crystal, symmetry, functional, result
C6H6Br3N, No. 11, r2SCAN+rVV10, C-projected mean phonon frequency 848 1/cm; H-projected mean phonon frequency 1683 1/cm; N-projected mean phonon frequency 741 1/cm; Br-projected mean phonon frequency 105 1/cm
AgFeO4, P-1, r2SCAN+U, average phonon frequency 343 1/cm; TD derived from the average phonon frequency 658 K; largest frequency gap in the phonon band structure 570 1/cm; energy of zero-point lattice vibrations 63.7 meV atom⁻¹; specific heat at constant volume at 298 K 0.514 J/(g K)
AlSr3O4F, No. 140, r2SCAN, Sr-projected mean phonon frequency 142 1/cm; Al-projected mean phonon frequency 488 1/cm; O-projected mean phonon frequency 381 1/cm; F-projected mean phonon frequency 253 1/cm
RuPS, P21/c, r2SCAN, Ru-projected mean phonon frequency 231 1/cm; P-projected mean phonon frequency 342 1/cm; S-projected mean phonon frequency 355 1/cm
C6H12N6O10Zn, P-1, r2SCAN+rVV10, Zn-projected mean phonon frequency 162 1/cm; C-projected mean phonon frequency 894 1/cm; O-projected mean phonon frequency 432 1/cm; N-projected mean phonon frequency 780 1/cm; H-projected mean phonon frequency 1688 1/cm
AlLa3O6, No. 36, r2SCAN, La-projected mean phonon frequency 140 1/cm; Al-projected mean phonon frequency 465 1/cm; O-projected mean phonon frequency 381 1/cm
HfRuTe, F-43m, r2SCAN, Hf-projected mean phonon frequency 131 1/cm; Ru-projected mean phonon frequency 182 1/cm; Te-projected mean phonon frequency 153 1/cm
BaSn(PO4)2, P-3, r2SCAN, Ba-projected mean phonon frequency 82 1/cm; Sn-projected mean phonon frequency 215 1/cm; P-projected mean phonon frequency 650 1/cm; O-projected mean phonon frequency 507 1/cm
Na4Li5(BO3)3, C2/c, r2SCAN, Na-projected mean phonon frequency 186 1/cm; Li-projected mean phonon frequency 450 1/cm; B-projected mean phonon frequency 899 1/cm; O-projected mean phonon frequency 460 1/cm
Ba5P5I3, No. 12, r2SCAN+rVV10, Ba-projected mean phonon frequency 82 1/cm; P-projected mean phonon frequency 231 1/cm; I-projected mean phonon frequency 64 1/cm
C6H8KN5O2, C2/c, r2SCAN+rVV10, K-projected mean phonon frequency 129 1/cm; C-projected mean phonon frequency 873 1/cm; O-projected mean phonon frequency 351 1/cm; N-projected mean phonon frequency 700 1/cm; H-projected mean phonon frequency 1677 1/cm
MgIn2SnO6, R3, r2SCAN, Mg-projected mean phonon frequency 309 1/cm; In-projected mean phonon frequency 174 1/cm; Sn-projected mean phonon frequency 214 1/cm; O-projected mean phonon frequency 444 1/cm